Q: What does hybrid DFT (HSE06) give for the S-decorated •Si≡Si_3 center in the near-interface region of a HfO<sub>2</sub>/Si(001) stack (0.6 Å into the silicon from its upper (001) interface with HfO<sub>2</sub> (interface 1)) (remark: one site in one model; shallow levels aren't counted; a lower structure may be missing; the passivant also bonds to other atoms; the defect moves or rebonds away from this site)?
A: The stable charge q for E<sub>V</sub> ≤ E<sub>F</sub> ≤ E<sub>C</sub> of Si is 0.00 e.

Task: estimate the HISS result for O_i near the interfaces of the HfO<sub>2</sub>/SiO<sub>2</sub>/Si(110) stack (1.6 Å into the amorphous HfO2 from interface 3, the second interface of SiO2 with HfO2, bonded to 2 Hf + 1 O at charge 0, bonded to 3 Hf at charge -2) (remark: one site in one model; shallow levels aren't counted; the defect moves or rebonds away from this site).
Answer: stable charge q for E<sub>V</sub> ≤ E<sub>F</sub> ≤ E<sub>C</sub> of Si -2 e

Task: estimate the hybrid DFT (HSE06) result for a Si dangling bond (backed by three O) with B in place of the Si near the interface of nitrided SiO2 on Si(001) (5.9 Å into the amorphous SiO2 from interface 1) (remark: one site in one model; shallow levels aren't counted).
Answer: stable charge q for E<sub>V</sub> ≤ E<sub>F</sub> ≤ E<sub>C</sub> of Si 0.00 e